DFT results

AlSb (F-43m), B on Al's site, neutral by r2SCAN -> radial distance R of the 4 nearest Sb atoms from B 2.38 Å, force constant k of the B–Sb stretch (4 nearest Sb atoms) 4.1 eV/Å²